Computed values

gaseous BS, name: boron monosulfide; B2GP-PLYP-D3(BJ)//ωB97X-D3(BJ); adiabatic electron affinity: 2.21 eV
gaseous GeH(py), name: hydrido(pyridine)germanium; ωB97M-V//ωB97X-D3(BJ) (remark: not checked against measurements; spin-contaminated); adiabatic electron affinity: 0.69 eV
gaseous VCl2(SH), name: dichloro(sulfanyl)vanadium; ωB97M-V//ωB97X-D3(BJ) (remark: not checked against measurements); adiabatic electron affinity: 2.81 eV
gaseous MgCp2, name: bis(cyclopentadienyl)magnesium; ωB97M-V//ωB97X-D3(BJ) (remark: not checked against measurements; the ion is at best metastable); adiabatic electron affinity: -0.42 eV; VDE of the anion: 0.97 eV
gaseous SiCl(AsH3), name: (arsine)chlorosilicon; ωB97M-V//ωB97X-D3(BJ) (remark: not checked against measurements); adiabatic electron affinity (anion optimises to a rearranged structure): 3.24 eV
gaseous SiMeCl3, name: trichloro(methyl)silane; CCSD(T)//ωB97X-D3(BJ); adiabatic electron affinity: 0.19 eV
gaseous InMe3(NMe3), name: trimethyl(trimethylamine)indium; r2SCAN-D4//ωB97X-D3(BJ) (remark: not checked against measurements; the ion is at best metastable; a dipole-bound anion wouldn't show in this basis); AEA (anion consists of loosely bound fragments): -0.30 eV
gaseous AsCl(OtBu), name: (tert-butoxo)chloroarsenic; ωB97M-V//ωB97X-D3(BJ) (remark: not checked against measurements); adiabatic electron affinity: 1.38 eV
gaseous ZnH(OiPr), name: hydrido(isopropoxo)zinc; r2SCAN-D4//ωB97X-D3(BJ) (remark: not checked against measurements; the ion is at best metastable); adiabatic electron affinity: 0.07 eV; VDE of the anion: 1.02 eV
gaseous CF2ICF2; ωB97M-V//ωB97X-D3(BJ) (remark: not checked against measurements); AEA (anion consists of loosely bound fragments): 3.16 eV
gaseous ZrCp(NH2), name: amido(cyclopentadienyl)zirconium; r2SCAN-D4//ωB97X-D3(BJ) (remark: not checked against measurements; a ground state's spin is unsure); adiabatic electron affinity: 0.35 eV; VDE of the anion: 0.35 eV
gaseous Mo(NtBu)Br2, name: dibromo(tert-butylimido)molybdenum; B2GP-PLYP-D3(BJ)//ωB97X-D3(BJ) (remark: not checked against measurements; a ground state's spin is unsure); adiabatic electron affinity: 1.49 eV